crystal; space group; system; functional; remark; result
K2Ga2As3; P21/c; -; GAM; -; hole mass (harmonic mean over directions) 0.411 m_e
YScGa6; P4/mmm; -; PBEsol; -; density of states within about 0.2 eV of the Fermi level 0.395 states/eV per atom
ZrGeO4; P4/nbm; (001)-plane biaxial strain: +2%; rev-vdW-DF2; doubtful; mean electron mass 1.60 electron masses
Nb7Ir; R-3m; -; SevenNet-l3i5 (machine-learned potential); -; "shear modulus (Hill average) 29.28 GPa; Young's modulus (Hill average) 83.77 GPa; elastic constant C11 240.1 GPa; elastic constant C12 181.0 GPa; elastic constant C13 181.6 GPa; elastic constant C33 242.9 GPa"